Calculated properties

Formula & Symmetry & System & experimental value & Method & Remark & Result \\
\hline
PtNiTe4 & C2/m & - & - & r²SCAN+D3(BJ) & - & crystal density 8.919 g/cm3; mean distance to the closest neighbouring atom 2.603 angstrom; cell length a 12.52 angstrom; lattice parameter b 3.953 angstrom; lattice parameter c 6.832 angstrom; β angle of the conventional unit cell 122.6 degrees \\
NiCN2 (nickel carbodiimide) & P-6m2 & external pressure of 4 GPa & - & LDA+U & - & maximum site-projected spin moment 1.509 μB \\
FrCsAt2 & P4/mmm & - & - & optB88-vdW & - & V/N 52 Å^3/atom \\
MnZn3Te4 & P-42m & +1.6% equibiaxial strain in (110) & - & PBEsol+SOC & - & maximum site-projected spin moment 4.210 μB; maximum on-site orbital magnetic moment (absolute value) 0.032 μB \\
C5P4 & R3c & - & - & rVV10 & - & bulk modulus B 9 GPa \\
CdPbO3 & R-3 & - & - & HSE06 & - & electron effective mass m* 0.16 m_0 \\
HfTiZnIn & P4mm & -1.2% equibiaxial strain in (001) & - & r²SCAN+SOC & - & density of states within about 0.2 eV of the Fermi energy 0.915 states/eV per atom; mean Fermi speed 2.782 10⁵ m/s; E(ε) − E(0) 2.368 meV/atom; avg. in-plane stress (+ = tension) -1.848 GPa \\
In4Al3Sb3As4 & R3m & - & - & r2SCAN & - & lowest zone-center optical phonon frequency (negative if imaginary) 25.52 1/cm \\
MoWAu10 & C2/m & - & - & PBEsol & - & density of states within about 0.4 eV of the Fermi energy 0.820 states/eV per atom; spin polarisation near the Fermi level -0.73 %; modulus of rigidity (Hill average) 40.04 GPa; VRH-averaged elastic modulus E 111.9 GPa; highest Γ-point phonon frequency of the simulation cell 171.2 1/cm; maximum site-projected spin moment 1.264 μB \\
CsZnAs & P63/mmc & - & - & PET-OMAD-S (machine-learned potential) & - & modulus of rigidity (Hill average) 22.88 GPa; VRH-averaged elastic modulus E 55.52 GPa; C11 85.62 GPa; C12 25.34 GPa; C13 9.15 GPa; C33 48.59 GPa \\
RbZnSbI6 & P312 & - & - & r2SCAN & doubtful & orientationally averaged effective hole mass (harmonic average) 3.027 m_0 \\
Ga5PBi3Sb & Imm2 & - & - & PET-OMat-S (machine-learned potential) & - & bulk modulus B 41 GPa \\
La2NiSb & Amm2 & - & - & HSE06 & - & theoretical E_gap 0.0 eV \\
AuAlS2 & P3m1 & - & - & r²SCAN+D4 & doubtful: it includes the strain energy of another functional's geometry & ΔHf -0.7 eV/atom \\
stannite Ag2CdSnSe4 & - & +4.5% equibiaxial strain in (110) & unstrained Ag2CdSnSe4 (orthorhombic, Cmc21): density = 5.821 g/cm³ (calculated from X-ray lattice parameters) & r2SCAN & - & cell length a 6.025 angstrom; lattice parameter c 12.98 angstrom; crystal density 5.394 g/cm3; mean distance to the closest neighbouring atom 2.627 angstrom; minimum distance from Cd to its nearest neighbors 2.682 angstrom; d_max from Cd to its first coordination shell 2.756 angstrom \\
In2GaAl2N5 & I-4m2 & - & - & optB86b-vdW & - & theoretical minimum direct energy gap 1.049 eV \\